Simulation summary

According to rev-vdW-DF2, SiH2I adsorbed on Si-terminated IrSi(011) (axes b < a < c) precovered with 2.5 CH2CHCH2 per nm² (1.57 nm² cell) has a minimum bond length from adsorbed-species silicon to surface iridium of 2.31 angstrom, a minimum bond length from adsorbed-species hydrogen to surface iridium of 1.70 angstrom, a longest Si-H bond length in the adsorbate of 1.81 angstrom and a d(Si–I) in the adsorbate of 2.52 angstrom.